First-principles data

Task: estimate the PBEsol+SOC result for the (0001) facet of AmCl3 (americium trichloride) in No. 176 (8.2-Å-thick slab).
Answer: largest atomic spin magnetic moment 5.790 Bohr magnetons and largest magnitude of the atomic orbital moment μL 1.908 Bohr magnetons

Q: What does LDA give for the (110) facet of La3Cu in No. 123 (12.8-Å-thick slab) (remark: doubtful: it includes the strain energy of another functional's geometry)?
A: The specific surface energy is 0.9 J/m^2.